Computed values

[hybrid DFT (HSE06)] CdHg2Se3 (F222) (remark: doubtful: it includes the strain energy of another functional's geometry): energy of formation = 0.0 eV per atom
[DFT (PBEsol)] LuCo2Ni (P4/mmm): energy of formation = 0.0 eV per atom
[DFT (PBEsol)] Cs4WO5 (I4): energy of formation = -1.9 eV per atom
[DFT (r2SCAN)] CsRbMgI4 (Cmcm): energy of formation = -1.6 eV per atom